Simulation summary

crystal  space group  case  method  remark  isotropic ¹⁷O hyperfine constant A_iso [MHz]  ¹⁷O dipolar hyperfine coupling T (A∥ = a_iso + 2T) [MHz]  ¹⁷O NQCC [MHz]  EFG asymmetry parameter η  atomic spin population (Voronoi partitioning) [electrons]  s-orbital spin population in the atom's PAW sphere [electrons]
quartz (silicon(IV) oxide)  P3221  selenium replacing oxygen (Se_O), charge -1, spin 1/2, about C1 symmetry, nucleus: O with 2 Si at 1.58 to 1.67 Å, 1.67 Å from the atom with the most spin  HSE06  this charge is never the stable one  -22.5  -1.59  -5.47  0.31  0.013  0.002